{"formula": "CoPt2", "sg": "Immm", "xc": "r2SCAN", "orbital-resolved DOS at E_F for Co 3d (eV⁻¹ per Co atom)": 0.80, "orbital-resolved DOS at E_F for Pt 5d (eV⁻¹ per Pt atom)": 0.49}